- Mo-doped Σ9 (114)[1-10] symmetric tilt grain boundary in bcc W, one solute atom per 0.85 nm²: RPBE (remark: the same calculation in r2SCAN missed its lab check) segregation energy from a substitutional site in bulk W (negative if bound) (most stable site) -0.18 eV
- interfacial Si at coincident W(001)/TiN(001), one solute atom per 0.80 nm², matched at 8:9 surface cells, rotated by 45°, TiN strained by -0.2% and -0.2%: RPBE (remark: not checked against measurements; an idealized interface, with no sites tried inside the TiN) segregation energy from a substitutional site in bulk W (negative if bound) (most stable site) -1.70 eV